With PBE, we obtain for FePtSb [#216] a calculated density of 10.46 g/cm3, an energy relative to competing phases of 213 meV/atom and an atomization energy per atom of 4.48 eV per atom.
Calculations on CoSbS (cobalt antimony sulfide) [#198] with PBE yield a calculated density of 7.07 g/cm3 and an atomization energy per atom of 3.94 eV per atom. Experimentally, CoSbS (P213) has a density of 7.08 g/cm³ (ullmannite type, high-pressure modification, 298 K, X-ray density).
Calculations on P2Se3 (diphosphorus triselenide) [#199] with r2SCAN yield a calculated density of 2.28 g/cm3, an energy relative to competing phases of 89 meV/atom and an atomization energy per atom of 2.87 eV per atom.
Calculations on NaAgF6 [#148] with r2SCAN yield a calculated density of 3.67 g/cm3 and an energy relative to competing phases of -6 meV/atom.